First-principles data

r2SCAN meta-GGA gives the Mössbauer signal from 119Sn nuclei in LiRhSnZn (space group F4̄3m) a δ_IS (Sn, rel. to CaSnO₃ or SnO₂) of 1.56 mm/s and a Sn quadrupole splitting of 0.00 mm/s.
r2SCAN meta-GGA predicts that the 119Sn Mössbauer spectrum of Rh2SnSb (space group Pmn21) has a δ_IS (Sn, rel. to CaSnO₃ or SnO₂) of 1.72 mm/s, a Sn quadrupole splitting of -0.94 mm/s, a V_zz(Sn) of 10.4 ×10²¹ V/m² and an electric field gradient asymmetry η at the tin nucleus of 0.74.
r2SCAN meta-GGA gives the Mössbauer signal from 119Sn nuclei in Mg₆Pd₅Sn (space group Immm) a δ_IS (Sn, rel. to CaSnO₃ or SnO₂) of 2.04 mm/s, a Sn quadrupole splitting of 0.33 mm/s, a V_zz(Sn) of -3.91 ×10²¹ V/m² and an electric field gradient asymmetry η at the tin nucleus of 0.22.
r²SCAN+rVV10 gives the 119Sn Mössbauer spectrum of Cu5Sn2Te7 (space group C2) a δ_IS (Sn, rel. to CaSnO₃ or SnO₂) of 2.15 mm/s, a Sn quadrupole splitting of -0.59 mm/s, a V_zz(Sn) of 7.09 ×10²¹ V/m² and an electric field gradient asymmetry η at the tin nucleus of 0.02.
r²SCAN+rVV10 predicts that the Mössbauer signal from 119Sn nuclei in Ag₂HgSe₃SnTe (space group Cm) has a δ_IS (Sn, rel. to CaSnO₃ or SnO₂) of 1.79 mm/s, a Sn quadrupole splitting of 0.10 mm/s, a V_zz(Sn) of -1.24 ×10²¹ V/m² and an electric field gradient asymmetry η at the tin nucleus of 0.30.
r2SCAN meta-GGA predicts that the Mössbauer signal from 119Sn nuclei in AuCu3-type GdSn₃ has a δ_IS (Sn, rel. to CaSnO₃ or SnO₂) of 2.47 mm/s, a Sn quadrupole splitting of -1.31 mm/s, a V_zz(Sn) of 15.9 ×10²¹ V/m² and an electric field gradient asymmetry η at the tin nucleus of 0.01.
r²SCAN+rVV10 gives the Mössbauer signal from 119Sn nuclei in AsCdSbSn (space group I2₁2₁2₁) a δ_IS (Sn, rel. to CaSnO₃ or SnO₂) of 1.90 mm/s, a Sn quadrupole splitting of 0.27 mm/s, a V_zz(Sn) of -3.11 ×10²¹ V/m² and an electric field gradient asymmetry η at the tin nucleus of 0.63.
r2SCAN meta-GGA gives the Mössbauer signal from 119Sn nuclei in Mn₇N₂Sn (space group P4/mmm) a δ_IS (Sn, rel. to CaSnO₃ or SnO₂) of 1.78 mm/s, a Sn quadrupole splitting of -0.78 mm/s, a V_zz(Sn) of 9.42 ×10²¹ V/m² and an electric field gradient asymmetry η at the tin nucleus of 0.00.
r2SCAN meta-GGA gives the Mössbauer signal from 119Sn nuclei in CdO₆SnTe (space group P321) a δ_IS (Sn, rel. to CaSnO₃ or SnO₂) of 0.09 mm/s, a Sn quadrupole splitting of 0.21 mm/s, a V_zz(Sn) of -2.50 ×10²¹ V/m² and an electric field gradient asymmetry η at the tin nucleus of 0.39.
r2SCAN meta-GGA gives the 119Sn Mössbauer spectrum of MgGa14Sn (space group Amm2) a δ_IS (Sn, rel. to CaSnO₃ or SnO₂) of 2.27 mm/s, a Sn quadrupole splitting of 0.23 mm/s, a V_zz(Sn) of -2.78 ×10²¹ V/m² and an electric field gradient asymmetry η at the tin nucleus of 0.03.
r2SCAN meta-GGA predicts that the Mössbauer signal from 119Sn nuclei in CGeSc₄Sn (space group Cmcm) has a δ_IS (Sn, rel. to CaSnO₃ or SnO₂) of 1.77 mm/s, a Sn quadrupole splitting of 0.51 mm/s, a V_zz(Sn) of -6.17 ×10²¹ V/m² and an electric field gradient asymmetry η at the tin nucleus of 0.03.
r2SCAN meta-GGA predicts that the 119Sn Mössbauer spectrum of TbZnSn (space group P63/mmc) has a δ_IS (Sn, rel. to CaSnO₃ or SnO₂) of 1.70 mm/s, a Sn quadrupole splitting of 0.36 mm/s, a V_zz(Sn) of -4.38 ×10²¹ V/m² and an electric field gradient asymmetry η at the tin nucleus of 0.00.
r²SCAN+rVV10 gives the Mössbauer signal from 119Sn nuclei in KLaSe₄Sn (space group P2₁) a δ_IS (Sn, rel. to CaSnO₃ or SnO₂) of 1.47 mm/s, a Sn quadrupole splitting of 0.50 mm/s, a V_zz(Sn) of -5.34 ×10²¹ V/m² and an electric field gradient asymmetry η at the tin nucleus of 0.91.
r²SCAN+rVV10 gives the Mössbauer signal from 119Sn nuclei in OSn (space group Cmce) a δ_IS (Sn, rel. to CaSnO₃ or SnO₂) of 3.00 mm/s, a Sn quadrupole splitting of 2.43 mm/s, a V_zz(Sn) of -29.2 ×10²¹ V/m² and an electric field gradient asymmetry η at the tin nucleus of 0.15.
r2SCAN meta-GGA gives the Mössbauer signal from 119Sn nuclei in half-Heusler CuMgSn a δ_IS (Sn, rel. to CaSnO₃ or SnO₂) of 1.84 mm/s and a Sn quadrupole splitting of 0.00 mm/s.
r2SCAN meta-GGA gives the Mössbauer signal from 119Sn nuclei in PdSnSr₂ (space group Amm2) a δ_IS (Sn, rel. to CaSnO₃ or SnO₂) of 1.88 mm/s, a Sn quadrupole splitting of 0.69 mm/s, a V_zz(Sn) of -8.26 ×10²¹ V/m² and an electric field gradient asymmetry η at the tin nucleus of 0.25.
r²SCAN+rVV10 predicts that the 119Sn Mössbauer spectrum of Ac2SnI2 (space group R-3m) has a δ_IS (Sn, rel. to CaSnO₃ or SnO₂) of 1.88 mm/s, a Sn quadrupole splitting of -0.04 mm/s, a V_zz(Sn) of 0.45 ×10²¹ V/m² and an electric field gradient asymmetry η at the tin nucleus of 0.00.
r²SCAN+rVV10 gives the Mössbauer signal from 119Sn nuclei in Cs₂Po₃Sn (space group C2/m) a δ_IS (Sn, rel. to CaSnO₃ or SnO₂) of 1.95 mm/s, a Sn quadrupole splitting of 0.92 mm/s, a V_zz(Sn) of -10.3 ×10²¹ V/m² and an electric field gradient asymmetry η at the tin nucleus of 0.69.
r2SCAN meta-GGA gives the Mössbauer signal from 119Sn nuclei in Pd₆SbSn₂ (space group P6̄2m) a δ_IS (Sn, rel. to CaSnO₃ or SnO₂) of 1.69 mm/s, a Sn quadrupole splitting of -1.33 mm/s, a V_zz(Sn) of 16.0 ×10²¹ V/m² and an electric field gradient asymmetry η at the tin nucleus of 0.00.
r²SCAN+rVV10 gives the Mössbauer signal from 119Sn nuclei in O₇Sn₂Ti₂Zn (space group C2/c) a δ_IS (Sn, rel. to CaSnO₃ or SnO₂) of 3.27 mm/s, a Sn quadrupole splitting of 2.22 mm/s, a V_zz(Sn) of -26.2 ×10²¹ V/m² and an electric field gradient asymmetry η at the tin nucleus of 0.37.
r2SCAN meta-GGA predicts that the Mössbauer signal from 119Sn nuclei in SnTeZr (space group P4/nmm) has a δ_IS (Sn, rel. to CaSnO₃ or SnO₂) of 1.85 mm/s, a Sn quadrupole splitting of 1.55 mm/s, a V_zz(Sn) of -18.7 ×10²¹ V/m² and an electric field gradient asymmetry η at the tin nucleus of 0.00.
r2SCAN meta-GGA gives the Mössbauer signal from 119Sn nuclei in Ag₅In₂Sn (space group I4/mmm) a δ_IS (Sn, rel. to CaSnO₃ or SnO₂) of 2.34 mm/s, a Sn quadrupole splitting of 0.65 mm/s, a V_zz(Sn) of -7.85 ×10²¹ V/m² and an electric field gradient asymmetry η at the tin nucleus of 0.00.
r2SCAN meta-GGA gives the Mössbauer signal from 119Sn nuclei in Au₃SnY₂ (space group Pmm2) a δ_IS (Sn, rel. to CaSnO₃ or SnO₂) of 1.76 mm/s, a Sn quadrupole splitting of -1.26 mm/s, a V_zz(Sn) of 14.9 ×10²¹ V/m² and an electric field gradient asymmetry η at the tin nucleus of 0.30.
r2SCAN meta-GGA gives the Mössbauer signal from 119Sn nuclei in HfRhSnTc (space group F4̄3m) a δ_IS (Sn, rel. to CaSnO₃ or SnO₂) of 1.23 mm/s and a Sn quadrupole splitting of 0.00 mm/s.